Simulation summary

[HSE12] SrMoO₄ (strontium molybdate) (space group #63), (100) facet, 3.8 Å thick film: ionization energy = 8.60 eV
[BEEF-vdW] ordered PbSn₂S₁.₅Se₁.₅(10-10) (space group #164), 10.8 Å thick film: ionization energy = 4.84 eV
[HISS] ordered InP₀.₅Sb₀.₅, film, in (110) orientation,, film thickness ~9 Å: ionization energy = 5.48 eV
[r2SCAN] Pb₃S₂Sn₂Te₃(010) (space group #8), 4.4 Å thick film: ionization energy = 4.76 eV
[r2SCAN+D4] As₄GaIn₄N(100) (space group #82), 18.2 Å thick film: ionization energy = 5.17 eV
[HSE06] AsCuSSi(11-20) (space group #160), 3.8 Å thick film: ionization energy = 5.83 eV
[HISS] FrInO₂(110) (space group #122), 6.7 Å thick film: ionization energy = 5.72 eV
[HSE12] GePdS₃ (space group #36), atomically thin sheet, 2-layer-thick film: ionization energy = 6.53 eV
[HSE06] CaF₆Mn(100) (space group #12), 3.9 Å thick film: ionization energy = 9.91 eV
[r2SCAN] Zn5S2SeTe2 (space group Cm), (010) surface, 4.0 Å film: ionization energy = 5.99 eV
[HSE06] Cu₂S₃Zr(001) (space group #12), 19.2 Å thick film: ionization energy = 5.31 eV
[HISS] Hg₂MgS₃(010) (space group #44), 6.1 Å thick film: ionization energy = 6.86 eV
[PBEsol] F₃Sn(001) (space group #225), 8.7 Å thick film: ionization energy = 7.93 eV
[HSE06] ordered PtS₁.₅Se₀.₅, Te_{S} (site 1 of 3) in a sheet, x_Te = 5.56% (remark: doubtful): ionization energy = 6.50 eV
[vdW-DF2] ordered Sn₀.₅Ge₀.₅S₀.₅Se₁.₅ (space group #8), atomically thin sheet, 1-layer slab (remark: doubtful): ionization energy = 6.01 eV
[HSE06+D3] S₄ScTa (space group #10), atomically thin sheet, 1-layer slab: ionization energy = 6.64 eV
[PBEsol] Al2AsSb (space group P3m1), (11-20) surface, 6.3 Å film: ionization energy = 5.13 eV
[PBEsol] Cu₂HgS₃SeSi(010) (space group #8), 15.5 Å thick film: ionization energy = 5.51 eV
[LDA] CaCs₂F₄(001) (space group #139), 22.1 Å thick film: ionization energy = 6.05 eV
[PBEsol] ordered PbSnS₁.₅Te₀.₅(100) (space group #2), 20.7 Å thick film (remark: doubtful: the cells may differ in a second way, such as a distortion that only some of them made, so their differences needn't come from the stated change): ionization energy = 4.61 eV
[SCAN+rVV10] Al₂As₃In(110) (space group #36), 12.3 Å thick film: ionization energy = 5.46 eV
[r2SCAN+D3(BJ)-ATM+SOC] AsBiSe(110) (space group #62), 7.0 Å thick film: ionization energy = 4.84 eV
[HISS] CrPS3Te, Zn substituting for Cr in a sheet, 1 in 6: ionization energy = 6.88 eV
[r2SCAN+D3(BJ)+SOC] ordered InP₀.₇₅Sb₀.₂₅(11-20) (space group #160), 10.7 Å thick film: ionization energy = 5.00 eV
[HISS] Mg₂O₈Si₃(110) (space group #12), 4.7 Å thick film: ionization energy = 9.70 eV
[SOGGA] InGa3PAs3 (space group R3m), (11-20) surface, 8.1 Å film: ionization energy = 4.98 eV
[r2SCAN] MgHgSe2 (space group Pna21), (100) surface, 14.8 Å film: ionization energy = 6.04 eV
[r2SCAN+D3(BJ)] As₂O₃ (diarsenic trioxide) (space group #4), atomically thin sheet, 1-layer slab: ionization energy = 6.33 eV
[MS2] FMoNaO₃(010) (space group #11), 7.4 Å thick film: ionization energy = 8.31 eV
[PBEsol] HgS₃Sn₂(110) (space group #139), 11.5 Å thick film: ionization energy = 4.38 eV
[mBEEF] AsCaCu(11-20) (space group #187), 8.1 Å thick film: ionization energy = 3.73 eV
[HSE06] Cd4SnS5 (space group I4/mmm), (100) surface, 7.7 Å film: ionization energy = 5.33 eV